According to PET-MAD-S 1.6+D3(BJ) (machine-learned potential), Al₇PSb₆ (I4̄m2) has an isotropic shear modulus μ (Hill approximation) of 30.23 GPa, a VRH Young's modulus of 76.75 GPa, a second-order elastic constant C11 of 100.3 GPa, a second-order elastic constant C12 of 23.15 GPa, a second-order elastic constant C13 of 42.28 GPa and a second-order elastic constant C33 of 83.26 GPa. At the SevenNet-0 (machine-learned potential) level, Cd₂Hg₂STe₃ (P3m1) shows an isotropic shear modulus μ (Hill approximation) of 7.85 GPa, a VRH Young's modulus of 21.88 GPa, a second-order elastic constant C11 of 43.59 GPa, a second-order elastic constant C12 of 31.19 GPa, a second-order elastic constant C13 of 25.74 GPa and a second-order elastic constant C33 of 54.96 GPa.